Simulation summary

r2SCAN predicts that TmTa3C4 (space group Cmmm, no. 65) has a width of the photon-energy interval showing hyperbolic behaviour of 0.00 eV, a chroma of 8, a L* colour parameter of 62.2, an a* (CIE 1976 L*a*b*) of 3, a yellowness (b*) of -8 and a lowest principal plasma energy of 5.35 eV.
r2SCAN gives Ag2CuAsSe4 (space group I-4) a width of the photon-energy interval showing hyperbolic behaviour of 0.00 eV, a chroma of 9, a L* colour parameter of 61, an a* (CIE 1976 L*a*b*) of -1, a yellowness (b*) of -9 and a total solar absorptance of a smooth, flat surface of 67 %.
r2SCAN predicts that Sc5NiPb3 (space group P63/mcm, no. 193) has a width of the photon-energy interval showing hyperbolic behaviour of 0.00 eV, a chroma of 5, a L* colour parameter of 76, an a* (CIE 1976 L*a*b*) of -2, a yellowness (b*) of 4 and a lowest principal plasma energy of 1.58 eV.
r2SCAN+rVV10 predicts that Bi2InTe4 (space group R-3m, no. 166) has a width of the photon-energy interval showing hyperbolic behaviour of 0.00 eV, a chroma of 11, a L* colour parameter of 80, an a* (CIE 1976 L*a*b*) of -1, a yellowness (b*) of -11 and a lowest principal plasma energy of 2.51 eV.
r2SCAN gives MoRu3 (space group P-6m2, no. 187) a width of the photon-energy interval showing hyperbolic behaviour of 0.00 eV, a chroma of 3, a L* colour parameter of 86.6, an a* (CIE 1976 L*a*b*) of -3, a yellowness (b*) of -1 and a lowest principal plasma energy of 6.50 eV.
r2SCAN gives ZnSbAs (space group R3m) a width of the photon-energy interval showing hyperbolic behaviour of 0.00 eV, a chroma of 1, a L* colour parameter of 87, an a* (CIE 1976 L*a*b*) of 0.00, a yellowness (b*) of 1 and a lowest principal plasma energy of 6.30 eV.
r2SCAN gives Hf2Zn3 (space group Cmcm, no. 63) a width of the photon-energy interval showing hyperbolic behaviour of 0.00 eV, a chroma of 4, a L* colour parameter of 72, an a* (CIE 1976 L*a*b*) of 3, a yellowness (b*) of 2 and a lowest principal plasma energy of 2.37 eV.
r2SCAN gives Pd6Te (space group R-3m, no. 166) a width of the photon-energy interval showing hyperbolic behaviour of 0.00 eV, a chroma of 4, a L* colour parameter of 81, an a* (CIE 1976 L*a*b*) of 2, a yellowness (b*) of 4 and a lowest principal plasma energy of 3.91 eV.
r2SCAN gives Zr5MnSb2 (space group I4/mcm, no. 140) a width of the photon-energy interval showing hyperbolic behaviour of 0.00 eV, a chroma of 6, a L* colour parameter of 75, an a* (CIE 1976 L*a*b*) of 3, a yellowness (b*) of 5 and a lowest principal plasma energy of 1.74 eV.
r2SCAN predicts that FeCo2 (space group I4/mmm, no. 139) has a width of the photon-energy interval showing hyperbolic behaviour of 0.00 eV, a chroma of 6, a L* colour parameter of 75, an a* (CIE 1976 L*a*b*) of 6, a yellowness (b*) of 0.0 and a lowest principal plasma energy of 7.01 eV.
r2SCAN gives Sc8C3N (space group R-3m, no. 166) a width of the photon-energy interval showing hyperbolic behaviour of 0.00 eV, a chroma of 11, a L* colour parameter of 63, an a* (CIE 1976 L*a*b*) of 10, a yellowness (b*) of 5 and a lowest principal plasma energy of 1.12 eV.
r2SCAN predicts that ScNi4Zn (space group F-43m, no. 216) has a width of the photon-energy interval showing hyperbolic behaviour of 0.00 eV, a chroma of 12, a L* colour parameter of 83, an a* (CIE 1976 L*a*b*) of 3, a yellowness (b*) of 12 and a lowest principal plasma energy of 4.03 eV.
r2SCAN predicts that Ba3Pd2Au3 (space group P-62m, no. 189) has a width of the photon-energy interval showing hyperbolic behaviour of 0.00 eV, a chroma of 7, a L* colour parameter of 69, an a* (CIE 1976 L*a*b*) of -1, a yellowness (b*) of 7 and a lowest principal plasma energy of 2.52 eV.
r2SCAN predicts that Sc2CO (space group R-3m, no. 166) has a width of the photon-energy interval showing hyperbolic behaviour of 0.00 eV, a chroma of 3, a L* colour parameter of 65, an a* (CIE 1976 L*a*b*) of -3, a yellowness (b*) of 1 and a total solar absorptance of a smooth, flat surface of 66 %.
r2SCAN+rVV10 predicts that Na13Cd3 (space group Amm2, no. 38) has a width of the photon-energy interval showing hyperbolic behaviour of 0.00 eV, a chroma of 2, a L* colour parameter of 94, an a* (CIE 1976 L*a*b*) of 0.00, a yellowness (b*) of 2 and a lowest principal plasma energy of 3.44 eV.
r2SCAN gives Sc11Mg9Rh4 (space group Cmmm, no. 65) a width of the photon-energy interval showing hyperbolic behaviour of 0.00 eV, a chroma of 2, a L* colour parameter of 78.1, an a* (CIE 1976 L*a*b*) of 1, a yellowness (b*) of 2 and a lowest principal plasma energy of 2.11 eV.